{"compound": "low-density amorphous InGaZnO4 (5.53 g/cm³)", "system": "Ga atom (bonded to 4 O; 3.75 Å from the defect) at an O vacancy (charge +2; the missing O was bonded to 1 Ga and 2 Zn; nearest metals Zn at 2.3 Å, Ga at 2.3 Å, Ga at 3.0 Å, Zn at 3.2 Å and Ga at 3.8 Å)", "method": "r2SCAN", "remark": "not checked against measurements; a learned potential made the glass; includes a lasting rearrangement of the glass; without the cell's charged background, about 0.2 eV higher per unit of positive charge; with the core hole its sign may differ", "initial-state Ga 1s core-level binding energy shift relative to the Ga average in the defect-free film [eV]": -0.32, "change in the atom's initial-state Ga 1s binding energy on introducing the defect [eV]": 0.19}